## YScBi₂O₈ (space group P2)
DD-r²SCANH+SOC results
calculated VBM–CBM gap: 3.1 eV

## Na2InLaIBr5 (space group P1)
HSE06 results
calculated VBM–CBM gap: 4.0 eV